Cs5Pb2S4 (C2/m) by r²SCAN+rVV10 => nearest neighbours (Pb–S) 2.60 Å, nearest neighbours (Cs–S) 3.32 Å
C12H32N2O20P4Sn6 (P-1) by r²SCAN+rVV10 => electrons per atom (filled shells, O 2p) 5.0, band centre from the valence band top (filled shells, O 2p) -3.79 eV